Simulation summary

(001)-oriented Ir2PtGe4 surface (C2/m), film 11.3 angstroms in thickness
functional: PET-OMat-S (machine-learned potential)
surface energy: 1.15 J/m^2

(100)-oriented CaRuRhC2 surface (I-4m2), film 14.8 angstroms in thickness
functional: PET-OMAD-S (machine-learned potential)
surface energy: 1.54 J/m^2

(11-20)-oriented RbScTe2 surface (R-3m), film 6.4 angstroms in thickness
functional: HISS
remark: doubtful: it includes the strain energy of another functional's geometry
surface energy: 0.45 J/m^2

(101)-oriented Au2Sn surface (I4/mmm), film 6.8 angstroms in thickness
functional: LDA
remark: doubtful: it includes the strain energy of another functional's geometry
surface energy: 0.62 J/m^2

HfTi2V2N5 (I4/mmm), (110) surface, 8.5 Å film
functional: WC
remark: doubtful: it includes the strain energy of another functional's geometry
surface energy: 1.46 J/m^2

(11-20)-oriented MoNi2Si3 surface (R3m), film 7.5 angstroms in thickness
functional: r2SCAN
surface energy: 1.93 J/m^2

BaSr2Ca4 (P3m1), (11-20) surface, 6.0 Å film
functional: r2SCAN
surface energy: 0.44 J/m^2

Y2Pd2Au (P4/mbm), (100) surface, 11.1 Å film
functional: r2SCAN
surface energy: 1.29 J/m^2